TaS2, sheet, +2% biaxial strain in its plane by SevenNet-0 (machine-learned potential) (remark: without LO-TO splitting) => highest phonon wavenumber at q = 0 (without LO–TO splitting) 338 cm⁻¹
Ca$_{2}$ZnN$_{2}$ (I4/mmm) by DFT (r2SCAN) (remark: without LO-TO splitting) => highest phonon wavenumber at q = 0 (without LO–TO splitting) 688 cm⁻¹
Co2WMoO8 (P2) by PET-OMat-S (machine-learned potential) (remark: without LO-TO splitting) => highest phonon wavenumber at q = 0 (without LO–TO splitting) 816 cm⁻¹
ordered Ga$_{0.25}$Al$_{0.75}$N (P-43m) by DFT (PBEsol) (remark: without LO-TO splitting) => highest phonon wavenumber at q = 0 (without LO–TO splitting) 703 cm⁻¹
Al2AsP (R-3m) by MACE-MPA-0 (machine-learned potential) (remark: without LO-TO splitting) => highest phonon wavenumber at q = 0 (without LO–TO splitting) 286 cm⁻¹
Pb$_{2}$ZrSnO$_{6}$ (R3m) by MACE-MPA-0 (machine-learned potential) (remark: without LO-TO splitting) => highest phonon wavenumber at q = 0 (without LO–TO splitting) 718 cm⁻¹
ordered AlSe$_{0.5}$S$_{0.5}$ (P-6m2), -0.8% biaxial strain in the (0001) plane by PET-OMat-S+D3(BJ) (machine-learned potential) (remark: without LO-TO splitting) => highest phonon wavenumber at q = 0 (without LO–TO splitting) 481 cm⁻¹
B2 AuMg (Pm-3m), +2.4% uniaxial strain along [001] by DFT (PBE) (remark: without LO-TO splitting) => highest phonon wavenumber at q = 0 (without LO–TO splitting) 189 cm⁻¹
B2 RuAl (Pm-3m), +2% biaxial strain in the (111) plane by DFT (r2SCAN) (remark: without LO-TO splitting) => highest phonon wavenumber at q = 0 (without LO–TO splitting) 336 cm⁻¹
fluorite-type cobalt disilicide (Fm-3m), +2.4% biaxial strain in the (001) plane by DFT (PBEsol) (remark: without LO-TO splitting) => highest phonon wavenumber at q = 0 (without LO–TO splitting) 369 cm⁻¹
AgCu$_{5}$Pb$_{2}$ (Amm2) by SevenNet-l3i5 (machine-learned potential) (remark: without LO-TO splitting) => highest phonon wavenumber at q = 0 (without LO–TO splitting) 191 cm⁻¹
Zr$_{3}$MoSi$_{4}$ (Pm) by PET-OMat-S (machine-learned potential) (remark: without LO-TO splitting) => highest phonon wavenumber at q = 0 (without LO–TO splitting) 397 cm⁻¹